Computed values

Q: What does PBEsol + non-self-consistent spin-orbit coupling on rescaled r2SCAN geometries give for a freestanding 0.43-nm-thick (111)-oriented thin film of cubic ruthenium aluminide (space group No. 221) (5 atomic layers, Al-terminated on both sides, T = 300 K, transport along [101̄]) (remark: not checked against measurements; functionals differ widely on its moments)?
A: The ballistic electrical conductance per unit transverse length is 3.91 G₀/nm, the G_ballistic/A is 0.705 ×10¹⁵ S/m², the area-normalized ballistic conductance relative to bulk is 0.528 and the conductivity relative to bulk at the same constant relaxation time is 0.329.

Task: estimate the r2SCAN + harmonic transition-state theory result for a regular O atom near the interface of amorphous Al2O3 on β-Ga2O3(-201) (5.4 Å into the amorphous Al2O3 from interface 2, total charge +1, reaction: O-H → H on another O, sought towards the channel's middle) (remark: one path at one site in one model; the reactants have a lower arrangement; only H's modes are counted; no tunnelling; not checked against measurements).
Answer: H/D KIE for the forward step at 125 °C 3.3 and H/D KIE for the forward step at 400 °C 2.1

Task: estimate the HSE06 result for a substitutional Ba impurity at the Hf site in ferroelectric orthorhombic hafnia.
Answer: full width at half maximum of the emission band at 300 K for electron capture at charge -1 0.80 eV

Q: What does LAK give for ZrRuP (space group Pnma) (r2SCAN structure, axes b < a < c)?
A: The ballistic conductance per unit area across the (001) plane is 0.461 ×10¹⁵ S/m², the ballistic conductance per unit area across the (100) plane is 0.387 ×10¹⁵ S/m², the ballistic conductance per unit area across the (010) plane is 0.429 ×10¹⁵ S/m², the ballistic conductance per unit area across the (110) plane is 0.390 ×10¹⁵ S/m², the ballistic conductance per unit area across the (101) plane is 0.442 ×10¹⁵ S/m² and the ballistic conductance per unit area across the (011) plane is 0.446 ×10¹⁵ S/m².

Task: estimate the r2SCAN-D4//ωB97X-D3(BJ) result for the gas-phase dissociative electron attachment e⁻ + Ti(NH2)3(NMe2) → Ti(NH2)3⁻ + NMe2 (remark: not checked against measurements; a ground state's spin is unsure).
Answer: thermochemical onset at 0 K 3.33 eV

Q: What does HSE06 give for Sb on Al's site in α-Al2O3 (space group R-3c) (charge -1, spin 1/2, about C3 symmetry, nucleus: Sb with 3 O at 2.08 Å, part of the defect and with the most spin)?
A: The N_f↑ − N_f↓ in the atom's PAW sphere is -0.001 electrons.

Q: What does CCSD(T)//ωB97X-D3(BJ) give for the gas-phase dissociative ionization e⁻ + ScCl3(CO) → ScCl3 + CO⁺ + 2 e⁻ (remark: not checked against measurements)?
A: The thermochemical onset at 0 K is 14.73 eV.

Q: What does r²SCAN give for a La vacancy in cubic Al₂La (space group No. 227) (remark: this method missed its lab check on diffusion in compounds)?
A: The effective energy of formation of the defect at 300 °C, stoichiometric crystal is 1.37 eV.

Q: What does r2SCAN+rVV10 give for nickel cluster (n = 2) on a bare TiN(100) substrate (energetically best arrangement flat on the substrate)?
A: The d_min(Ni-Ni) in the cluster is 2.28 angstrom, the shortest bond length to surface N is 1.80 angstrom, the cluster charge by Bader (QTAIM) partitioning is -0.33 e, the m_s of the cluster (Hirshfeld, net) is 1.0 μB and the adhesion energy of the cluster to the support, without cluster relaxation energy (positive = attractive) is 4.51 eV.

Task: estimate the DD-PBE0 on r2SCAN+rVV10 geometries result for Ruddlesden-Popper Sr2TiO4 with 1 La for Sr and 1 Na for Sr in 4 formula units (lowest arrangement found, stress-free, space group Cm) (remark: not checked against measurements).
Answer: calculated bandgap 3.9 eV

Task: estimate the ωB97M-V//ωB97X-D3(BJ) result for the gas-phase dissociation RuF2Cl⁻ → RuFCl + F⁻ (remark: not checked against measurements).
Answer: dissociation energy at 0 K 3.21 eV

Q: What does PBE0-D3(BJ)/SMD//B3LYP-D4 with 12 explicit outer waters give for the aqueous complexation equilibrium NbOCl(OH)₃(H₂O)⁻ + H⁺ + Cl⁻ = NbOCl₂(OH)₂(H₂O)⁻ + H₂O (remark: not checked against measurements, and ωB97M-V/SMD's mean absolute error on binding constants is 1.8 log units)?
A: The log10(K_eq) at T = 25 °C is -3.0.

Task: estimate the PBEsol on rescaled r2SCAN geometries (VASP) result for Cd solute atom at an In lattice site, coherent TB on (111), in cubic indium(III) phosphide (space group No. 216) (rotation twin, charge state -1, relative to the same bulk site on the lower-energy side of the polar boundary) (remark: not checked against measurements; uncertain by about 0.005 eV from the potential step across the fault).
Answer: segregation energy E_seg (negative if favourable) in locally hexagonal stacking, 1.3 Å from the fault centre on the anion-face side 0.007 eV, site energy at 2.1 Å from the fault center toward the cation face (cubic stacking) 0.022 eV and relative energy of the site in a cubic-stacked layer 4.7 Å from the fault centre towards the anion-terminated face 0.000 eV

Task: estimate the scalar-relativistic ωB97M-V result for an isolated Al⁰–W⁰ atom pair (ΔE = E_pair − ΣE_atom, lowest electronic state identified) (remark: not checked against measurements; lacks spin-orbit coupling, which matters here).
Answer: interaction energy at a separation of 1.5 Å 13.27 eV, interaction energy at a separation of 1.6 Å 8.629 eV, interaction energy at a separation of 1.8 Å 3.089 eV, interaction energy at a separation of 2 Å 0.396 eV, interaction energy at a separation of 2.2 Å -1.283 eV and interaction energy at a separation of 2.4 Å -2.018 eV

Q: What does PBEsol give for vacancy-compensated Ba-doped ZrO₂ (monoclinic, P21/c) with 3.12% Ba on cation sites and 1.56% vacancies on O sites (coherent with the (001) plane of the polar phase at -3% biaxial strain, in its own most stable orientation, one SQS supercell (Zr₃₁BaO₆₃)) (remark: not checked against measurements)?
A: The smallest pseudocubic lattice constant is 4.901 angstrom, the intermediate-length cell edge in the pseudocubic setting is 5.118 angstrom and the longest pseudocubic axis is 5.419 angstrom.

Q: What does HSE06 ΔSCF on r2SCAN geometries give for an O atom (of a hydroxyl; neighbours Ga at 1.88 Å (which has 5 O), In at 2.42 Å (5 O); H at 0.972 Å; 0.97 Å from the defect) at interstitial H (charge -1; as a hydroxyl; nearest metals Ga at 2.4 Å, In at 2.8 Å, In at 2.9 Å, In at 3.1 Å and Ga at 3.1 Å) in a-In–Ga–Zn–O with cation ratio In:Ga:Zn = 3:2:1 (remark: a learned potential made the glass; metals trap two of the electrons, and in HSE06 such forms are almost never as stable as charge +1; includes a lasting rearrangement of the glass; without the cell's charged background, about 0.2 eV higher per unit of positive charge)?
A: The O 1s core-level binding energy shift relative to the O average in the defect-free film is 0.98 eV.